Calculated properties

formula	space group	case	theory	remark	result
Ag3Co5	P3m1, no. 156	-	PBEsol+DMFT	-	maximum long-time d-shell magnetic moment in the paramagnetic phase 1.589 Bohr magnetons; largest instantaneous d-shell magnetic moment 1.859 Bohr magnetons
Ni3Se4O10Cl2	C2/m, no. 12	neutral antisite selenium on the chlorine sublattice, supercell size: 38 atoms	PBEsol+DMFT	not the ground state	maximum long-time d-shell magnetic moment in the paramagnetic phase 1.877 Bohr magnetons; largest instantaneous d-shell magnetic moment 1.912 Bohr magnetons
ZnPd5Se	P4/mmm, no. 123	-	PBEsol+DMFT	-	maximum long-time d-shell magnetic moment in the paramagnetic phase 0.024 Bohr magnetons; largest instantaneous d-shell magnetic moment 0.674 Bohr magnetons
Mn3B4	Immm, no. 71	-	PBEsol+DMFT	-	maximum long-time d-shell magnetic moment in the paramagnetic phase 1.194 Bohr magnetons; largest instantaneous d-shell magnetic moment 2.181 Bohr magnetons; effective mass enhancement 3.006
Ru6RhAl7	P4/mmm	Mn substituting for Ru (site 3 of 3), 16.7% Mn	PBEsol+DMFT	-	maximum long-time d-shell magnetic moment in the paramagnetic phase 2.479 Bohr magnetons; largest instantaneous d-shell magnetic moment 2.902 Bohr magnetons
Ni3IrY2	R-3m, no. 166	neutral missing iridium atom, supercell size: 24 atoms	PBEsol+DMFT	-	maximum long-time d-shell magnetic moment in the paramagnetic phase 0.088 Bohr magnetons; largest instantaneous d-shell magnetic moment 1.032 Bohr magnetons
L10 PtCo	-	arsenic at the cobalt position, 1 out of 16	PBEsol+DMFT	-	maximum long-time d-shell magnetic moment in the paramagnetic phase 1.507 Bohr magnetons; largest instantaneous d-shell magnetic moment 1.879 Bohr magnetons
D019 InNi3	-	-	PBEsol+DMFT	-	maximum long-time d-shell magnetic moment in the paramagnetic phase 0.176 Bohr magnetons; largest instantaneous d-shell magnetic moment 1.001 Bohr magnetons
NiInO3	Pnma, no. 62	-	PBEsol+DMFT	-	maximum long-time d-shell magnetic moment in the paramagnetic phase 0.696 Bohr magnetons; largest instantaneous d-shell magnetic moment 1.393 Bohr magnetons; effective mass enhancement 2.819
Ru2MnAs	Fm-3m, no. 225	-	PBEsol+DMFT	-	maximum long-time d-shell magnetic moment in the paramagnetic phase 3.495 Bohr magnetons; largest instantaneous d-shell magnetic moment 3.663 Bohr magnetons
Co6Fe5Si (001)	Immm, no. 71	d_slab = 5.9 Å	PBEsol+DMFT	-	maximum long-time d-shell magnetic moment in the paramagnetic phase 2.657 Bohr magnetons; largest instantaneous d-shell magnetic moment 2.837 Bohr magnetons
TiZr5N6	P-3m1, no. 164	-	PBEsol+DMFT	-	maximum long-time d-shell magnetic moment in the paramagnetic phase 0.090 Bohr magnetons; largest instantaneous d-shell magnetic moment 1.402 Bohr magnetons
NiFeSe4	C2/m, no. 12	sheet, 2 ML	PBEsol+DMFT	-	maximum long-time d-shell magnetic moment in the paramagnetic phase 1.310 Bohr magnetons; largest instantaneous d-shell magnetic moment 2.016 Bohr magnetons; effective mass enhancement 2.414
ZrWMoN2	Cc	(010) surface, 10.4 Å film	PBEsol+DMFT	-	maximum long-time d-shell magnetic moment in the paramagnetic phase 0.120 Bohr magnetons; largest instantaneous d-shell magnetic moment 1.758 Bohr magnetons; effective mass enhancement 1.056
LaRuGe3	I4mm	-	PBEsol+DMFT	-	maximum long-time d-shell magnetic moment in the paramagnetic phase 0.074 Bohr magnetons; largest instantaneous d-shell magnetic moment 1.443 Bohr magnetons
Pt4Ti4GeSi3	I-42m, no. 121	-	PBEsol+DMFT	-	maximum long-time d-shell magnetic moment in the paramagnetic phase 0.032 Bohr magnetons; largest instantaneous d-shell magnetic moment 1.575 Bohr magnetons